Calculations on Li3MgO (Pm-3m) with r2SCAN meta-GGA yield an average DOS within approximately ±0.2 eV of the Fermi level of 0.441 states/eV per atom.
With r2SCAN meta-GGA, we obtain for La2CoAg (P4/mmm) an average DOS within approximately ±0.2 eV of the Fermi level of 1.013 states/eV per atom and a relative total energy (P21/m phase taken as zero) of 66.18 meV/atom.
With r2SCAN meta-GGA, we obtain for FeCo3Au3 (Cm) an average DOS within approximately ±0.2 eV of the Fermi level of 0.554 states/eV per atom, a spin polarisation near the Fermi level of -54.31 % and a maximum spin magnetic moment on a single atom of 3.155 μB.
Calculations on WGe2 (P6222) with DFT (PBEsol) yield an average DOS within approximately ±0.2 eV of the Fermi level of 0.296 states/eV per atom, a Voigt–Reuss–Hill shear modulus of 106.0 GPa, a VRH Young's modulus of 268.0 GPa, an elastic modulus C11 of 316.3 GPa, an elastic modulus C12 of 88.58 GPa and an elastic modulus C13 of 135.0 GPa.
With DFT (PBEsol), we obtain for PbGe3 (P3m1) (constrained to the SnGe3 lattice) an average DOS within approximately ±0.2 eV of the Fermi level of 0.266 states/eV per atom.
With DFT (PBEsol), we obtain for Nb4Cu3Rh (Pmmm) (on the lattice of Nb4Ir3Rh) an average DOS within approximately ±0.2 eV of the Fermi level of 0.860 states/eV per atom.
With DFT (PBEsol), we obtain for MgPd3Cu2 (P-3m1) (biaxially strained by +1.5% in the (10-10) plane) an average DOS within approximately ±0.2 eV of the Fermi level of 0.220 states/eV per atom, an elastic strain energy of 4.289 meV/atom and a mean in-plane stress (negative in compression) of 3.340 GPa.
With HSE06 hybrid DFT, we obtain for Nb5CN4 (R-3m) an average DOS within approximately ±0.2 eV of the Fermi level of 0.372 states/eV per atom.